Calculated properties

crystal & space group & theory & remark & result & experiment \\
\hline
wurtzite beryllium telluride & - & DFT (LDA) & - & minimum optical phonon frequency ω$_{min}$ at the Γ point (imaginary modes negative) 66.95 cm⁻¹; average high-frequency dielectric constant 7.536 & BeTe (zinc blende, F-43m): electronic permittivity 7 (298 K, infrared reflection) \\
orthorhombic Cd$_3$MnS$_4$ & Amm2, orthorhombic & PET-OMat-S (machine-learned potential) & - & minimum optical phonon frequency ω$_{min}$ at the Γ point (imaginary modes negative) 37.68 cm⁻¹ & - \\
hexagonal CuCd$_4$As$_3$ & P$\bar{6}$m2, hexagonal & MACE-MPA-0 (machine-learned potential) & doubtful: it relaxed to a cell whose proportions differ from the given one's by over 8% & minimum optical phonon frequency ω$_{min}$ at the Γ point (imaginary modes negative) -26.56 cm⁻¹ & - \\
SnGe2S3 & Cm & DFT (LDA) & - & minimum optical phonon frequency ω$_{min}$ at the Γ point (imaginary modes negative) 71.48 cm⁻¹ & - \\